| Formula | Method | Remark | Activation enthalpy at 298 K (from separated reactants, singlet path) [kJ/mol] |
|---|---|---|---|
| gas-phase silylation reaction NbBr5 + SiH4 → Nb(SiH3)Br4 + HBr | PBE0-D3(BJ)//ωB97X-D3(BJ) | not checked against measurements | 93.6 |
| gas-phase silylation reaction In(CH3)3 + SiH2Cl2 → In(SiHCl2)(CH3)2 + CH4 | PBE0-D3(BJ)//ωB97X-D3(BJ) | not checked against measurements | 119.4 |